First-principles data

Task: estimate the HSE06 result for the (101̄0) In₂GaP₂As surface (space group P3̄m1) (d_slab = 9.9 Å).
Answer: computed bandgap 0.0 eV

Q: What does HSE06 give for Ni3Ge (space group I4/mmm)?
A: The computed bandgap is 0.0 eV.

Q: What does PBEsol+DMFT give for an O substitutional on C (O_{C}) in Mo₂Ga₂C (space group P6₃/mmc) (12.5% O substitution)?
A: The largest long-lived d-shell local moment in the paramagnetic state is 0.107 μ_B and the largest instantaneous d-shell magnetic moment is 1.756 μ_B.

Q: What does HSE06 give for a neutral As interstitial (Asᵢ) in In₆GaAs₆Sb (space group P1) (supercell of 28 atoms)?
A: The computed largest energy gap near the Fermi level is 0.304 eV and the computed ε(lowest unoccupied) − ε(highest occupied) is 0.000 eV.

Q: What does r²SCAN give for Lu₄Hf₃O₁₂ (space group P1̄)?
A: The mean atomic volume is 13 Å³/atom.

Task: estimate the r²SCAN result for the (100) surface of Al6P5Sb (space group C2) (11.8 Å film).
Answer: surface energy γ 1.0 J/m^2

Task: estimate the PBEsol result for the (100) Sr₂NbO₄ surface (space group I4/mmm) (d_slab = 8.0 Å).
Answer: DOS within ~0.2 eV of E_F 0.410 states/eV per atom

In the lab, bulk BP (zinc blende, F-43m) shows a band gap of 2.0 eV.
Q: What does HSE06@PBE give for the (101̄0) wurtzite BP surface (space group P6₃mc) (d_slab = 8.3 Å)?
A: The computed bandgap is 1.5 eV.

Task: estimate the PBEsol result for the (001) Ag₈Sn surface (space group I4/mmm) (d_slab = 8.1 Å) (remark: doubtful).
Answer: DOS within ~0.2 eV of E_F 0.219 states/eV per atom

Task: estimate the HSE06 result for a F substitutional on O (F_{O}) (site 2 of 4) in FeNbO₄ (space group C2/m) (1 out of 24) (remark: not the ground state).
Answer: lattice parameter a 12.58 Å, length of lattice vector b 3.841 Å, c-axis length 6.678 Å, ⟨d_NN⟩ (dopant site, 2-fold coordination) 2.030 Å and relative change in volume per atom 0.957 %

Task: estimate the HSE06+D3(BJ) result for Pt₃TeS₅ (space group Cm) (remark: doubtful).
Answer: computed bandgap 0.2 eV

Q: What does r²SCAN give for La2NbO5 (space group I4/m)?
A: The lattice parameter a is 8.995 Å and the c-axis length is 6.177 Å.